Computed values

| compound | system | theory | remark | ¹⁴N quadrupole coupling constant e²qQ/h [MHz] | Voronoi spin population of the atom [electrons] |
|---|---|---|---|---|---|
| beta-Si₃N₄ | Hᵢ–Oᵢ, charge 0, spin 1/2, about C1 symmetry, nucleus: N with 3 Si at 1.75 to 1.77 Å, 2.16 Å from the atom with the most spin | r2SCAN on HSE06 geometries | this charge is never the stable one | -0.54 | 0.324 |